gaseous HBr, 10 Pa in N₂ carrier gas at 100 Pa
functional: unimolecular rate theory on ωB97M-V//PBE0-D3(BJ)
remark: this method missed its lab check on main-group rates
log10 of an upper bound on the total one-step unimolecular decomposition rate in s⁻¹ (100 °C): -42.2
log10 of an upper bound on the total one-step unimolecular decomposition rate in s⁻¹ (200 °C): -31.9
log10 of an upper bound on the total one-step unimolecular decomposition rate in s⁻¹ (300 °C): -25.1
log10 of an upper bound on the total one-step unimolecular decomposition rate in s⁻¹ (400 °C): -20.4

gaseous (CH3)2NNH2, 10 Pa in N₂ carrier gas at 100 Pa
functional: unimolecular rate theory on CCSD(T)//PBE0-D3(BJ)
remark: the same calculation in ωB97M-V missed its lab check on main-group rates
log10 of an upper bound on the total one-step unimolecular decomposition rate in s⁻¹ (100 °C): -16.8
log10 of an upper bound on the total one-step unimolecular decomposition rate in s⁻¹ (200 °C): -9.4
log10 of an upper bound on the total one-step unimolecular decomposition rate in s⁻¹ (300 °C): -4.7
log10 of an upper bound on the total one-step unimolecular decomposition rate in s⁻¹ (400 °C): -1.6
temperature at which an upper bound on the total one-step unimolecular decomposition rate reaches 0.01 s⁻¹: 385 °C